{"compound": "LiClF₂", "space_group": "C2, No. 5", "method": "r²SCAN+rVV10", "atomic volume [Å^3/atom]": 14.0}
{"compound": "Rb₂HfI₆", "space_group": "I4/m, No. 87", "method": "r²SCAN+rVV10", "atomic volume [Å^3/atom]": 41.6}